DFT results

Within DFT (LDA), In<sub>6</sub>AsSb<sub>5</sub> (space group Pmm2, No. 25) is found to have a V/N of 32.9 Å3/atom.

Mg<sub>4</sub>MnSe<sub>4</sub>Te (space group I-4, No. 82) was studied in DFT-PBEsol, where its V/N equals 27.0 Å3/atom.